Computed values

Compound & Functional & Remark & Result \\
\hline
amorphous B61P22Ca17 oxide & r2SCAN+rVV10 & a learned potential made the glass & constant-volume specific heat (harmonic approximation, 500 K) 1.06 J g⁻¹ K⁻¹; constant-volume specific heat (harmonic approximation, 600 K) 1.14 J g⁻¹ K⁻¹ \\
melt-quenched amorphous antimony-selenium-sulfur (38 at.% Sb, 57 at.% Se and 5 at.% S) & r2SCAN+rVV10 & a learned potential made the glass & constant-volume specific heat (harmonic approximation, 100 K) 0.204 J g⁻¹ K⁻¹; constant-volume specific heat (harmonic approximation, 150 K) 0.234 J g⁻¹ K⁻¹; constant-volume specific heat (harmonic approximation, 200 K) 0.248 J g⁻¹ K⁻¹; constant-volume specific heat (harmonic approximation, 250 K) 0.255 J g⁻¹ K⁻¹; constant-volume specific heat (harmonic approximation, 300 K) 0.259 J g⁻¹ K⁻¹; constant-volume specific heat (harmonic approximation, 400 K) 0.263 J g⁻¹ K⁻¹ \\
a-Ti$_3$Ca$_2$ & DFT-r2SCAN & a learned potential made the glass; the alloy has partly unmixed & constant-volume specific heat (harmonic approximation, 100 K) 0.367 J g⁻¹ K⁻¹; constant-volume specific heat (harmonic approximation, 150 K) 0.454 J g⁻¹ K⁻¹; constant-volume specific heat (harmonic approximation, 200 K) 0.494 J g⁻¹ K⁻¹; constant-volume specific heat (harmonic approximation, 250 K) 0.515 J g⁻¹ K⁻¹; constant-volume specific heat (harmonic approximation, 300 K) 0.527 J g⁻¹ K⁻¹; constant-volume specific heat (harmonic approximation, 400 K) 0.540 J g⁻¹ K⁻¹ \\
melt-quenched amorphous Si$_{27.3}$Y$_{7.7}$La$_{3.5}$O$_{41.8}$N$_{19.7}$ & r2SCAN+rVV10 & a learned potential made the glass & constant-volume specific heat (harmonic approximation, 500 K) 0.703 J g⁻¹ K⁻¹; constant-volume specific heat (harmonic approximation, 600 K) 0.744 J g⁻¹ K⁻¹ \\
amorphous cobalt-iron-tantalum (69 at.% Co, 17 at.% Fe and 14 at.% Ta) & DFT-r2SCAN & a learned potential made the glass; some cells are partly ordered & constant-volume specific heat (harmonic approximation, 100 K) 0.191 J g⁻¹ K⁻¹; constant-volume specific heat (harmonic approximation, 150 K) 0.251 J g⁻¹ K⁻¹; constant-volume specific heat (harmonic approximation, 200 K) 0.281 J g⁻¹ K⁻¹; constant-volume specific heat (harmonic approximation, 250 K) 0.297 J g⁻¹ K⁻¹; constant-volume specific heat (harmonic approximation, 300 K) 0.306 J g⁻¹ K⁻¹; constant-volume specific heat (harmonic approximation, 400 K) 0.316 J g⁻¹ K⁻¹ \\
amorphous Zn48Ge30Ga22 oxide & r2SCAN+rVV10 & a learned potential made the glass & constant-volume specific heat (harmonic approximation, 500 K) 0.585 J g⁻¹ K⁻¹; constant-volume specific heat (harmonic approximation, 600 K) 0.606 J g⁻¹ K⁻¹ \\
amorphous Zr54Hf38Ba8 oxide & r2SCAN+rVV10 & a learned potential made the glass & constant-volume specific heat (harmonic approximation, 100 K) 0.146 J g⁻¹ K⁻¹; constant-volume specific heat (harmonic approximation, 150 K) 0.220 J g⁻¹ K⁻¹; constant-volume specific heat (harmonic approximation, 200 K) 0.278 J g⁻¹ K⁻¹; constant-volume specific heat (harmonic approximation, 250 K) 0.321 J g⁻¹ K⁻¹; constant-volume specific heat (harmonic approximation, 300 K) 0.352 J g⁻¹ K⁻¹; constant-volume specific heat (harmonic approximation, 400 K) 0.390 J g⁻¹ K⁻¹ \\
melt-quenched amorphous germanium-tellurium-selenium (20 at.% Ge, 38 at.% Te and 42 at.% Se) & r2SCAN+rVV10 & a learned potential made the glass & constant-volume specific heat (harmonic approximation, 100 K) 0.192 J g⁻¹ K⁻¹; constant-volume specific heat (harmonic approximation, 150 K) 0.222 J g⁻¹ K⁻¹; constant-volume specific heat (harmonic approximation, 200 K) 0.236 J g⁻¹ K⁻¹; constant-volume specific heat (harmonic approximation, 250 K) 0.244 J g⁻¹ K⁻¹; constant-volume specific heat (harmonic approximation, 300 K) 0.248 J g⁻¹ K⁻¹; constant-volume specific heat (harmonic approximation, 400 K) 0.253 J g⁻¹ K⁻¹ \\
melt-quenched amorphous Hf-Al-La-Ti-O (cation ratio Hf:Al:La:Ti = 48:25:16:11) & r2SCAN+rVV10 & a learned potential made the glass & constant-volume specific heat (harmonic approximation, 100 K) 0.141 J g⁻¹ K⁻¹; constant-volume specific heat (harmonic approximation, 150 K) 0.213 J g⁻¹ K⁻¹; constant-volume specific heat (harmonic approximation, 200 K) 0.271 J g⁻¹ K⁻¹; constant-volume specific heat (harmonic approximation, 250 K) 0.315 J g⁻¹ K⁻¹; constant-volume specific heat (harmonic approximation, 300 K) 0.348 J g⁻¹ K⁻¹; constant-volume specific heat (harmonic approximation, 400 K) 0.390 J g⁻¹ K⁻¹ \\
amorphous cobalt-niobium-tantalum (83 at.% Co, 12 at.% Nb and 5 at.% Ta) & DFT-r2SCAN & a learned potential made the glass; some cells are partly ordered & constant-volume specific heat (harmonic approximation, 100 K) 0.208 J g⁻¹ K⁻¹; constant-volume specific heat (harmonic approximation, 150 K) 0.274 J g⁻¹ K⁻¹; constant-volume specific heat (harmonic approximation, 200 K) 0.307 J g⁻¹ K⁻¹; constant-volume specific heat (harmonic approximation, 250 K) 0.325 J g⁻¹ K⁻¹; constant-volume specific heat (harmonic approximation, 300 K) 0.335 J g⁻¹ K⁻¹; constant-volume specific heat (harmonic approximation, 400 K) 0.346 J g⁻¹ K⁻¹ \\
amorphous B78N22 at 2.094 g/cm³ & r2SCAN+rVV10 & a learned potential made the glass; the alloy has partly unmixed & constant-volume specific heat (harmonic approximation, 100 K) 0.184 J g⁻¹ K⁻¹; constant-volume specific heat (harmonic approximation, 150 K) 0.391 J g⁻¹ K⁻¹; constant-volume specific heat (harmonic approximation, 200 K) 0.616 J g⁻¹ K⁻¹; constant-volume specific heat (harmonic approximation, 250 K) 0.830 J g⁻¹ K⁻¹; constant-volume specific heat (harmonic approximation, 300 K) 1.02 J g⁻¹ K⁻¹; constant-volume specific heat (harmonic approximation, 400 K) 1.32 J g⁻¹ K⁻¹ \\
amorphous As37Ag5S58 & r2SCAN+rVV10 & a learned potential made the glass & constant-volume specific heat (harmonic approximation, 100 K) 0.277 J g⁻¹ K⁻¹; constant-volume specific heat (harmonic approximation, 150 K) 0.353 J g⁻¹ K⁻¹; constant-volume specific heat (harmonic approximation, 200 K) 0.397 J g⁻¹ K⁻¹; constant-volume specific heat (harmonic approximation, 250 K) 0.423 J g⁻¹ K⁻¹; constant-volume specific heat (harmonic approximation, 300 K) 0.439 J g⁻¹ K⁻¹; constant-volume specific heat (harmonic approximation, 400 K) 0.457 J g⁻¹ K⁻¹ \\
amorphous Fe73Ni14P13 & DFT-r2SCAN & a learned potential made the glass & constant-volume specific heat (harmonic approximation, 500 K) 0.453 J g⁻¹ K⁻¹; constant-volume specific heat (harmonic approximation, 600 K) 0.458 J g⁻¹ K⁻¹ \\
amorphous iron-cobalt-nickel-zirconium (30 at.% Fe, 28 at.% Co, 22 at.% Ni and 20 at.% Zr) & DFT-r2SCAN & a learned potential made the glass & constant-volume specific heat (harmonic approximation, 500 K) 0.378 J g⁻¹ K⁻¹; constant-volume specific heat (harmonic approximation, 600 K) 0.381 J g⁻¹ K⁻¹ \\
amorphous Cu75Zr25 & DFT-r2SCAN & a learned potential made the glass; some cells are partly ordered & constant-volume specific heat (harmonic approximation, 100 K) 0.236 J g⁻¹ K⁻¹; constant-volume specific heat (harmonic approximation, 150 K) 0.291 J g⁻¹ K⁻¹; constant-volume specific heat (harmonic approximation, 200 K) 0.316 J g⁻¹ K⁻¹; constant-volume specific heat (harmonic approximation, 250 K) 0.329 J g⁻¹ K⁻¹; constant-volume specific heat (harmonic approximation, 300 K) 0.336 J g⁻¹ K⁻¹; constant-volume specific heat (harmonic approximation, 400 K) 0.344 J g⁻¹ K⁻¹ \\
melt-quenched amorphous Sn-In-Al-O (cation ratio Sn:In:Al = 49:31:20) & r2SCAN+rVV10 & a learned potential made the glass & constant-volume specific heat (harmonic approximation, 100 K) 0.163 J g⁻¹ K⁻¹; constant-volume specific heat (harmonic approximation, 150 K) 0.246 J g⁻¹ K⁻¹; constant-volume specific heat (harmonic approximation, 200 K) 0.312 J g⁻¹ K⁻¹; constant-volume specific heat (harmonic approximation, 250 K) 0.363 J g⁻¹ K⁻¹; constant-volume specific heat (harmonic approximation, 300 K) 0.400 J g⁻¹ K⁻¹; constant-volume specific heat (harmonic approximation, 400 K) 0.449 J g⁻¹ K⁻¹ \\
melt-quenched amorphous germanium-selenium (11 at.% Ge and 89 at.% Se) & r2SCAN+rVV10 & a learned potential made the glass & constant-volume specific heat (harmonic approximation, 500 K) 0.313 J g⁻¹ K⁻¹; constant-volume specific heat (harmonic approximation, 600 K) 0.314 J g⁻¹ K⁻¹ \\
amorphous iron-cobalt-boron (37 at.% Fe, 31 at.% Co and 32 at.% B) & DFT-r2SCAN & a learned potential made the glass & constant-volume specific heat (harmonic approximation, 500 K) 0.542 J g⁻¹ K⁻¹; constant-volume specific heat (harmonic approximation, 600 K) 0.554 J g⁻¹ K⁻¹ \\
melt-quenched amorphous germanium-arsenic-sulfur (21 at.% Ge, 20 at.% As and 59 at.% S) & r2SCAN+rVV10 & a learned potential made the glass & constant-volume specific heat (harmonic approximation, 100 K) 0.267 J g⁻¹ K⁻¹; constant-volume specific heat (harmonic approximation, 150 K) 0.350 J g⁻¹ K⁻¹; constant-volume specific heat (harmonic approximation, 200 K) 0.402 J g⁻¹ K⁻¹; constant-volume specific heat (harmonic approximation, 250 K) 0.433 J g⁻¹ K⁻¹; constant-volume specific heat (harmonic approximation, 300 K) 0.453 J g⁻¹ K⁻¹; constant-volume specific heat (harmonic approximation, 400 K) 0.475 J g⁻¹ K⁻¹ \\
amorphous zirconium-titanium-silicon (75 at.% Zr, 18 at.% Ti and 7 at.% Si) & DFT-r2SCAN & a learned potential made the glass; some cells are partly ordered & constant-volume specific heat (harmonic approximation, 500 K) 0.310 J g⁻¹ K⁻¹; constant-volume specific heat (harmonic approximation, 600 K) 0.312 J g⁻¹ K⁻¹ \\
melt-quenched amorphous germanium-antimony-selenium (28 at.% Ge, 36 at.% Sb and 36 at.% Se) & r2SCAN+rVV10 & a learned potential made the glass & constant-volume specific heat (harmonic approximation, 500 K) 0.265 J g⁻¹ K⁻¹; constant-volume specific heat (harmonic approximation, 600 K) 0.267 J g⁻¹ K⁻¹ \\
melt-quenched amorphous Si-Ca-O (cation ratio Si:Ca = 68:32) & r2SCAN+rVV10 & a learned potential made the glass & constant-volume specific heat (harmonic approximation, 500 K) 0.926 J g⁻¹ K⁻¹; constant-volume specific heat (harmonic approximation, 600 K) 0.978 J g⁻¹ K⁻¹ \\
amorphous tungsten-aluminum-hafnium-silicon (45 at.% W, 25 at.% Al, 15 at.% Hf and 15 at.% Si) & DFT-r2SCAN & a learned potential made the glass; some cells are partly ordered & constant-volume specific heat (harmonic approximation, 100 K) 0.117 J g⁻¹ K⁻¹; constant-volume specific heat (harmonic approximation, 150 K) 0.151 J g⁻¹ K⁻¹; constant-volume specific heat (harmonic approximation, 200 K) 0.170 J g⁻¹ K⁻¹; constant-volume specific heat (harmonic approximation, 250 K) 0.181 J g⁻¹ K⁻¹; constant-volume specific heat (harmonic approximation, 300 K) 0.188 J g⁻¹ K⁻¹; constant-volume specific heat (harmonic approximation, 400 K) 0.196 J g⁻¹ K⁻¹ \\
melt-quenched amorphous Si$_{24.8}$Al$_{6.4}$B$_6$Sr$_{5.6}$O$_{24}$N$_{33.2}$ & r2SCAN+rVV10 & a learned potential made the glass & constant-volume specific heat (harmonic approximation, 500 K) 0.863 J g⁻¹ K⁻¹; constant-volume specific heat (harmonic approximation, 600 K) 0.921 J g⁻¹ K⁻¹ \\
melt-quenched amorphous ITO (Sn:In = 59:41) & r2SCAN+rVV10 & a learned potential made the glass & constant-volume specific heat (harmonic approximation, 100 K) 0.158 J g⁻¹ K⁻¹; constant-volume specific heat (harmonic approximation, 150 K) 0.233 J g⁻¹ K⁻¹; constant-volume specific heat (harmonic approximation, 200 K) 0.292 J g⁻¹ K⁻¹; constant-volume specific heat (harmonic approximation, 250 K) 0.335 J g⁻¹ K⁻¹; constant-volume specific heat (harmonic approximation, 300 K) 0.367 J g⁻¹ K⁻¹; constant-volume specific heat (harmonic approximation, 400 K) 0.407 J g⁻¹ K⁻¹ \\
amorphous Ge6Se74Te20 & r2SCAN+rVV10 & a learned potential made the glass & constant-volume specific heat (harmonic approximation, 100 K) 0.211 J g⁻¹ K⁻¹; constant-volume specific heat (harmonic approximation, 150 K) 0.243 J g⁻¹ K⁻¹; constant-volume specific heat (harmonic approximation, 200 K) 0.258 J g⁻¹ K⁻¹; constant-volume specific heat (harmonic approximation, 250 K) 0.266 J g⁻¹ K⁻¹; constant-volume specific heat (harmonic approximation, 300 K) 0.271 J g⁻¹ K⁻¹; constant-volume specific heat (harmonic approximation, 400 K) 0.276 J g⁻¹ K⁻¹ \\
melt-quenched amorphous (Zr$_{0.59}$Si$_{0.41}$)O$_2$ & r2SCAN+rVV10 & a learned potential made the glass & constant-volume specific heat (harmonic approximation, 500 K) 0.651 J g⁻¹ K⁻¹; constant-volume specific heat (harmonic approximation, 600 K) 0.681 J g⁻¹ K⁻¹ \\
amorphous Ti57Nb43 oxide & r2SCAN+rVV10 & a learned potential made the glass & constant-volume specific heat (harmonic approximation, 100 K) 0.219 J g⁻¹ K⁻¹; constant-volume specific heat (harmonic approximation, 150 K) 0.343 J g⁻¹ K⁻¹; constant-volume specific heat (harmonic approximation, 200 K) 0.442 J g⁻¹ K⁻¹; constant-volume specific heat (harmonic approximation, 250 K) 0.516 J g⁻¹ K⁻¹; constant-volume specific heat (harmonic approximation, 300 K) 0.571 J g⁻¹ K⁻¹; constant-volume specific heat (harmonic approximation, 400 K) 0.643 J g⁻¹ K⁻¹ \\
melt-quenched amorphous Si$_{0.134}$B$_{0.866}$:H (33 at.% H, mass density 1.526 g cm⁻³) & r2SCAN+rVV10 & a learned potential made the glass & constant-volume specific heat (harmonic approximation, 500 K) 1.81 J g⁻¹ K⁻¹; constant-volume specific heat (harmonic approximation, 600 K) 1.98 J g⁻¹ K⁻¹ \\
melt-quenched amorphous germanium-arsenic-selenium (25 at.% Ge, 31 at.% As and 44 at.% Se) & r2SCAN+rVV10 & a learned potential made the glass & constant-volume specific heat (harmonic approximation, 500 K) 0.321 J g⁻¹ K⁻¹; constant-volume specific heat (harmonic approximation, 600 K) 0.323 J g⁻¹ K⁻¹ \\
melt-quenched amorphous B-Mg-Al-Si-O (cation ratio B:Mg:Al:Si = 57:19:18:6) & r2SCAN+rVV10 & a learned potential made the glass & constant-volume specific heat (harmonic approximation, 500 K) 1.14 J g⁻¹ K⁻¹; constant-volume specific heat (harmonic approximation, 600 K) 1.22 J g⁻¹ K⁻¹ \\
amorphous B69Ca31 oxide & r2SCAN+rVV10 & a learned potential made the glass & constant-volume specific heat (harmonic approximation, 500 K) 1.07 J g⁻¹ K⁻¹; constant-volume specific heat (harmonic approximation, 600 K) 1.15 J g⁻¹ K⁻¹ \\